Computed values

Compound  Space group  Theory  Result
CaPt2In7  I4/mmm  r²SCAN  imaginary part of the interband dielectric function at 3 eV 9.2; imaginary part of the interband dielectric function at 5 eV 4.3
NbAl12  Im-3  r²SCAN  imaginary part of the interband dielectric function at 3 eV 20; imaginary part of the interband dielectric function at 5 eV 5.8
CaRhIr2B2  No. 65  r²SCAN  imaginary part of the interband dielectric function at 3 eV 13; imaginary part of the interband dielectric function at 5 eV 8.5
BaCa5Mg6  No. 65  r²SCAN  imaginary part of the interband dielectric function at 0.5 eV 56; imaginary part of the interband dielectric function at 0.75 eV 19; imaginary part of the interband dielectric function at 1 eV 15; imaginary part of the interband dielectric function at 1.25 eV 11; imaginary part of the interband dielectric function at 1.5 eV 9.1; imaginary part of the interband dielectric function at 2 eV 10
Pt2CrAl  No. 123  r²SCAN  imaginary part of the interband dielectric function at 3 eV 15; imaginary part of the interband dielectric function at 5 eV 7.8
Y2Ni3PtAs4  No. 115  r²SCAN  imaginary part of the interband dielectric function at 3 eV 11; imaginary part of the interband dielectric function at 5 eV 9.0
La2B3Br  P-6m2  r²SCAN  imaginary part of the interband dielectric function at 0.5 eV 20; imaginary part of the interband dielectric function at 0.75 eV 18; imaginary part of the interband dielectric function at 1 eV 20; imaginary part of the interband dielectric function at 1.25 eV 16; imaginary part of the interband dielectric function at 1.5 eV 12; imaginary part of the interband dielectric function at 2 eV 13
La3Rh2AgIn3  No. 189  r²SCAN  imaginary part of the interband dielectric function at 3 eV 14; imaginary part of the interband dielectric function at 5 eV 6.2
YSc2Cu4Si4  No. 71  r²SCAN  imaginary part of the interband dielectric function at 3 eV 17; imaginary part of the interband dielectric function at 5 eV 10
CaNiCu2  R-3m  r²SCAN  imaginary part of the interband dielectric function at 3 eV 9.0; imaginary part of the interband dielectric function at 5 eV 4.7
Gd2Sc2Ge2O  No. 139  r²SCAN  imaginary part of the interband dielectric function at 3 eV 11; imaginary part of the interband dielectric function at 5 eV 7.7
Ba2AuGa7  No. 115  r²SCAN  imaginary part of the interband dielectric function at 0.5 eV 69; imaginary part of the interband dielectric function at 0.75 eV 37; imaginary part of the interband dielectric function at 1 eV 26; imaginary part of the interband dielectric function at 1.25 eV 21; imaginary part of the interband dielectric function at 1.5 eV 22; imaginary part of the interband dielectric function at 2 eV 24